Calculated properties

Q: What does r2SCAN+rVV10 + harmonic transition-state theory on rescaled rev-vdW-DF2 geometries and vibrations give for inward diffusion of O at the N-terminated ε-TaN(10-11) surface (1.2 O atoms/nm², from its most stable site on the surface to that up to 2.15 Å deep) (remark: not checked against measurements)?
A: The decadic logarithm of the 200 °C rate coefficient in s⁻¹ is -15.9, the decadic logarithm of the 300 °C rate coefficient in s⁻¹ is -10.9 and the decadic logarithm of the 400 °C rate coefficient in s⁻¹ is -7.5.

Task: estimate the transition-state theory on r2SCAN+rVV10 result for the reaction P=O + H2 → P(H)-OH of one molecule with one P=O bond in borophosphosilicate glass (Si₂₈B₆P₄O₇₅, B:P:Si = 3:2:14) (one typical site, bond length 1.45 Å, first shell of attacked P: O at 1.45, 1.56, 1.56, 1.58 Å, first shell of double-bonded O: 1 P) (remark: not checked against measurements; the glass is a bond-switching model; may be several orders of magnitude too high; no tunnelling or back reaction).
Answer: log10 rate coefficient (s⁻¹, molecule already at the bond, 25 °C) -18.3 and log₁₀ k_eff (effective rate per bond in s⁻¹, equilibrium with 1 bar gas, 25 °C) -30.6